trigonal AlMoB4 (space group P-3m1, #164) by r²SCAN, with faces that PET-OMat relaxed and DFT didn't => formation energy ΔEf of a 5 nm nanocrystal, based on slabs optimized with a machine-learning force field alone -0.041 eV atom⁻¹